First-principles data

r²SCAN run on RhAl (space group Pm-3m), under uniaxial tension along [100], all other stress components relaxed finished: volume change (at 1% tensile strain) = 0.4 %, volume change (at 2.5% tensile strain) = 0.9 %, volume change (at 5% tensile strain) = 1.5 %, volume change (at 7.5% tensile strain) = 2.2 %, volume change (at 10% tensile strain) = 3.0 %, volume change (at 12.5% tensile strain) = 3.8 %
r²SCAN run on VAl3 (space group I4/mmm), D0₂₂-type, [100] shear on (010), only the resolved shear stress nonzero finished: volume change (at 21% shear strain) = 4.9 %, volume change (at 24.5% shear strain) = 6.3 %, volume change (at 28% shear strain) = 8.0 %, volume change (at 31.5% shear strain) = 9.6 %
r²SCAN run on BeO (space group P63mc), wurtzite structure, in tension along [2-1-10], other stresses relaxed finished: volume change (at 1% tensile strain) = 0.6 %, volume change (at 2.5% tensile strain) = 1.5 %, volume change (at 5% tensile strain) = 2.9 %, volume change (at 7.5% tensile strain) = 4.2 %, volume change (at 10% tensile strain) = 5.6 %, volume change (at 12.5% tensile strain) = 6.7 %
r²SCAN run on Si (space group P63/mmc), hexagonal-diamond structure, in shear on (10-10) along [-12-10], other stresses relaxed finished: volume change (at 21% shear strain) = -1.5 %, volume change (at 24.5% shear strain) = -2.2 %, volume change (at 28% shear strain) = -3.0 %, volume change (at 31.5% shear strain) = -4.1 %
r²SCAN run on InP (space group F-43m), ordered alloy with Sn on 1 of 8 In sites, neutral In7SnP8 cell of symmetry F-43m, in tension along [111], other stresses relaxed finished: volume change (at 1% tensile strain) = 0.3 %, volume change (at 2.5% tensile strain) = 0.9 %, volume change (at 5% tensile strain) = 2.1 %, volume change (at 7.5% tensile strain) = 3.5 %, volume change (at 10% tensile strain) = 4.9 %, volume change (at 12.5% tensile strain) = 6.6 %
r²SCAN run on ZrN (space group Fm-3m), in compression along [110], other stresses relaxed finished: volume change (at 0.8% compressive strain) = -0.4 %, volume change (at 2% compressive strain) = -0.9 %, volume change (at 4% compressive strain) = -1.8 %, volume change (at 6% compressive strain) = -2.8 %, volume change (at 8% compressive strain) = -3.9 %, volume change (at 10% compressive strain) = -5.0 %
r²SCAN run on Cu (space group Fm-3m), ordered alloy with Bi on 1 of 16 Cu sites, neutral Cu15Bi cell of symmetry Im-3m, in tension along [110], other stresses relaxed finished: volume change (at 1% tensile strain) = 0.2 %, volume change (at 2.5% tensile strain) = 0.6 %, volume change (at 5% tensile strain) = 0.9 %, volume change (at 6.2% tensile strain) = 1.1 %, volume change (at 6.9% tensile strain) = 1.1 %, volume change (at 7.5% tensile strain) = 1.1 %
r²SCAN run on Ru (space group P6_3/mmc), ordered Cr-for-Ru substitution (1 per 16 Ru sites), neutral Ru15Cr supercell, space group P-6m2, uniaxial tension along [0001], all other stress components relaxed finished: volume change (at 1% tensile strain) = 0.6 %, volume change (at 2.5% tensile strain) = 1.5 %, volume change (at 5% tensile strain) = 3.1 %, volume change (at 7.5% tensile strain) = 4.9 %, volume change (at 10% tensile strain) = 6.6 %, volume change (at 12.5% tensile strain) = 8.0 %
r²SCAN run on SiO2 (space group P4_12_12), α-cristobalite structure, shear system (011)[100], remaining stresses zero finished: volume change (at 42% shear strain) = -14.4 %, volume change (at 45.5% shear strain) = -15.3 %, volume change (at 47.2% shear strain) = -15.4 %
r²SCAN run on Re (space group P6_3/mmc), under uniaxial tension along [10-10], all other stress components relaxed (remark: in r2SCAN the structure is unstable, or nearly so, even before it's strained) finished: volume change (at 15% tensile strain) = 6.6 %, volume change (at 17.5% tensile strain) = 7.9 %, volume change (at 20% tensile strain) = 9.2 %, volume change (at 22.5% tensile strain) = 10.5 %, volume change (at 25% tensile strain) = 11.7 %, volume change (at 27.5% tensile strain) = 12.8 %
r²SCAN run on SiC (space group P63mc), 6H polytype, in tension along [2-1-10], other stresses relaxed finished: volume change (at 30% tensile strain) = 16.6 %, volume change (at 32.5% tensile strain) = 17.1 %, volume change (at 35% tensile strain) = 17.6 %, volume change (at 37.5% tensile strain) = 18.2 %
r²SCAN run on NbN (space group Fm-3m), in biaxial tension in (111), equal strains in the plane, free along its normal (remark: in r2SCAN the structure is unstable, or nearly so, even before it's strained) finished: volume change (at 12% biaxial strain) = 9.0 %, volume change (at 12.9% biaxial strain) = 9.0 %, volume change (at 14% biaxial strain) = 8.6 %, volume change (at 16% biaxial strain) = 2.5 %